Calculations on an O atom (bonded to 3 Ga; 3.76 Å from the defect) at interstitial H (charge +1; as a hydroxyl; nearest metals Ga at 2.5 Å, In at 2.6 Å, Ga at 2.6 Å, In at 2.6 Å and Ga at 2.7 Å) in non-crystalline In-Ga oxide of metal composition In:Ga = 1:5 with HSE06 on r2SCAN geometries (remark: such values missed their lab check; a learned potential made the glass) yield a ¹⁷O C_Q of 6.94 MHz.
Calculations on an O atom (bonded to 1 In and 3 Zn at 1.94 to 2.12 Å) in non-crystalline In-Zn oxide of metal composition In:Zn = 1:2 (defect-free, quenched sample 3) with HSE06 on r2SCAN geometries (remark: such values missed their lab check; a learned potential made the glass) yield a ¹⁷O C_Q of -1.75 MHz.
With HSE06 on r2SCAN geometries, we obtain for an O atom (neighbours Ga at 1.92 Å (which has 4 O), Ga at 1.93 Å (4 O), Zn at 1.94 Å (3 O); 2.93 Å from the defect) at an O vacancy holding one H (charge +1; as H on metal; the missing O was bonded to 1 Ga and 3 Zn; nearest metals Ga at 1.9 Å, Zn at 2.0 Å, Zn at 2.5 Å, Zn at 2.6 Å and Zn at 3.5 Å) in non-crystalline Ga-Zn oxide of metal composition Ga:Zn = 1:2 (remark: such values missed their lab check; a learned potential made the glass) a ¹⁷O C_Q of 4.11 MHz and a η (EFG) of 0.45.
Calculations on an O atom (bonded to 1 In and 3 Zn; 3.52 Å from the defect) at an O vacancy with one H 2.1 Å away (charge -1; as H on metal; the missing O was bonded to 2 In and 2 Zn; the metals nearest to the vacant site are Zn at 1.7 Å, In at 2.0 Å, Zn at 2.3 Å, In at 2.6 Å and Zn at 2.6 Å) in non-crystalline In-Zn oxide of metal composition In:Zn = 1:3 with HSE06 on r2SCAN geometries (remark: such values missed their lab check; a learned potential made the glass; it may ionize in a larger cell; metals trap two of the electrons, and in HSE06 such forms are almost never as stable as charge +1) yield a ¹⁷O C_Q of -2.78 MHz.
Calculations on an O atom (bonded to 3 In and 1 Zn; 2.71 Å from the defect) at an O vacancy (charge +2; the missing O was bonded to 2 In and 2 Zn; nearest metals Zn at 1.8 Å, In at 2.6 Å, Zn at 2.6 Å, In at 2.7 Å and In at 3.4 Å) in amorphous oxide with a metal composition of In:Ga:Zn = 2:1:3 with r²SCAN (remark: such values missed their lab check; a learned potential made the glass; includes a lasting rearrangement of the glass) yield a ¹⁷O C_Q of 1.65 MHz and a η (EFG) of 0.39.
With LAK on r2SCAN geometries, we obtain for an O atom (bonded to 1 Ga and 2 Zn; 2.63 Å from the defect) at interstitial H (charge +1; as a hydroxyl; nearest metals Ga at 2.2 Å, Zn at 2.3 Å, Zn at 2.3 Å, Zn at 2.7 Å and Zn at 2.8 Å) in amorphous oxide with a metal composition of In:Ga:Zn = 1:3:6 (remark: such values missed their lab check; a learned potential made the glass; includes a lasting rearrangement of the glass) a ¹⁷O C_Q of 3.31 MHz.
Calculations on an O atom (bonded to 3 Ga at 1.86 to 1.90 Å) in non-crystalline Ga-Zn oxide of metal composition Ga:Zn = 2:1 (defect-free, quenched sample 8) with r²SCAN (remark: such values missed their lab check; a learned potential made the glass) yield a ¹⁷O C_Q of 5.35 MHz and a η (EFG) of 0.23.
With LAK on r2SCAN geometries, we obtain for an O atom (bonded to 2 In and 1 Zn; 3.00 Å from the defect) at an O vacancy holding one H (charge +1; as H on metal; the missing O was bonded to 1 In and 3 Zn; nearest metals In at 1.8 Å, Zn at 2.1 Å, Zn at 2.3 Å, Zn at 3.1 Å and Zn at 3.3 Å) in non-crystalline In-Zn oxide of metal composition In:Zn = 1:1 (remark: such values missed their lab check; a learned potential made the glass; includes a lasting rearrangement of the glass) a ¹⁷O C_Q of 4.83 MHz.
Calculations on an O atom (bonded to 3 In and 1 Zn; 3.02 Å from the defect) at an O vacancy with one H 3.3 Å away (charge -1; as H on metal; the missing O was bonded to 2 Ga and 1 Zn; the metals nearest to the vacant site are Ga at 1.6 Å, In at 2.0 Å, Ga at 2.2 Å, Zn at 3.3 Å and In at 3.7 Å) in amorphous oxide with a metal composition of In:Ga:Zn = 10:1:1 with HSE06 on r2SCAN geometries (remark: such values missed their lab check; a learned potential made the glass; it may ionize in a larger cell; metals trap two of the electrons, and in HSE06 such forms are almost never as stable as charge +1; includes a lasting rearrangement of the glass) yield a ¹⁷O C_Q of -1.70 MHz.
With HSE06 on r2SCAN geometries, we obtain for an O atom (bonded to 1 In, 1 Ga and 1 Zn at 1.87 to 2.09 Å) in amorphous oxide with a metal composition of In:Ga:Zn = 3:2:1 (defect-free, quenched sample 6) (remark: such values missed their lab check; a learned potential made the glass) a ¹⁷O C_Q of 6.32 MHz.
Calculations on an O atom (bonded to 2 Ga and 1 Zn; 3.08 Å from the defect) at interstitial H (charge -1; as H on metal; nearest metals Ga at 1.5 Å, Zn at 2.0 Å, Ga at 3.0 Å, Ga at 3.3 Å and Ga at 3.3 Å) in non-crystalline Ga-Zn oxide of metal composition Ga:Zn = 5:1 with LAK on r2SCAN geometries (remark: such values missed their lab check; a learned potential made the glass; usually not the lowest form at this charge; includes a lasting rearrangement of the glass; the sign means little, as η is near 1) yield a ¹⁷O C_Q of -4.38 MHz.
With LAK on r2SCAN geometries, we obtain for an O atom (bonded to 4 Zn; 3.04 Å from the defect) at an O vacancy holding one H (charge +1; as H on metal; the missing O was bonded to 4 Zn; nearest metals Zn at 1.9 Å, Zn at 2.0 Å, Zn at 2.2 Å, Zn at 2.3 Å and Zn at 2.7 Å) in non-crystalline In-Zn oxide of metal composition In:Zn = 1:5 (remark: such values missed their lab check; a learned potential made the glass) a ¹⁷O C_Q of -3.50 MHz.
With HSE06 on r2SCAN geometries, we obtain for an O atom (bonded to 1 In and 2 Ga at 1.90 to 2.09 Å) in non-crystalline In-Ga oxide of metal composition In:Ga = 1:2 (defect-free, quenched sample 4) (remark: such values missed their lab check; a learned potential made the glass) a ¹⁷O C_Q of 5.43 MHz.
Calculations on an O atom (bonded to 2 In and 2 Ga at 1.89 to 2.48 Å) in amorphous oxide with a metal composition of In:Ga:Zn = 2:1:2 (defect-free, quenched sample 7) with HSE06 on r2SCAN geometries (remark: such values missed their lab check; a learned potential made the glass) yield a ¹⁷O C_Q of 2.01 MHz.
Calculations on an O atom (bonded to 3 Ga at 1.85 to 1.94 Å) in amorphous oxide with a metal composition of In:Ga:Zn = 1:4:1 (defect-free, quenched sample 5) with HSE06 on r2SCAN geometries (remark: such values missed their lab check; a learned potential made the glass) yield a ¹⁷O C_Q of 4.23 MHz.
Calculations on an O atom (of a hydroxyl; neighbours Ga at 1.95 Å (which has 5 O), In at 2.16 Å (5 O); H at 0.975 Å; 0.98 Å from the defect) at interstitial H (charge +1; as a hydroxyl; nearest metals Ga at 2.4 Å, Ga at 2.4 Å, In at 2.8 Å, In at 2.9 Å and Ga at 3.0 Å) in non-crystalline In-Ga oxide of metal composition In:Ga = 1:1 with LAK on r2SCAN geometries (remark: such values missed their lab check; a learned potential made the glass; includes a lasting rearrangement of the glass) yield a ¹⁷O C_Q of -5.13 MHz and a η (EFG) of 0.80.